Compound, Symmetry, Functional, Magnetisation [T], Spin polarisation at Fermi level [%], measured
Ti2IrAl, No. 216, r2SCAN meta-GGA, 0.39, 96, -
FeRhPt6, No. 123, r2SCAN meta-GGA, 0.67, -31, -
FeIrAl2, No. 139, r2SCAN meta-GGA, 0.20, -20, -
VNiRhPd, I-4m2, r2SCAN meta-GGA, 0.046, -65, -
Sc8NiCu2, No. 12, r2SCAN meta-GGA, 0.094, 47, -
CrFeCoNi, No. 6, r2SCAN meta-GGA, 0.35, -35, CrFeCoNi (phase not stated): saturation magnetisation = 0.2 T (50 K)
Li2CoCr2O6, No. 12, r2SCAN+U, 0.57, 100, -
YCo3ZnB, No. 191, r2SCAN meta-GGA, 0.34, -43, -